DFT results

- MoNbS4 (Cm, #8), isolated sheet, number of layers: 2: r2SCAN+D3(BJ) near-Fermi-level density of states (DOS, window half-width ≈ 0.2 eV) 0.458 states/eV per atom
- Pt2ScSi2 (100) (P4/nmm, #129), 11.6 Å thick layer: r2SCAN near-Fermi-level density of states (DOS, window half-width ≈ 0.2 eV) 0.458 states/eV per atom
- Co3Ti2Si (10-10) (P6_3/mmc, #194), 4.1 Å thick layer: HISS near-Fermi-level density of states (DOS, window half-width ≈ 0.2 eV) 0.480 states/eV per atom
- Ga2Ni5Sb (I4/mmm, #139): HSE06 (remark: doubtful: the average over energy may be far from the value at the Fermi level itself, and can even change the other way) near-Fermi-level density of states (DOS, window half-width ≈ 0.2 eV) 0.394 states/eV per atom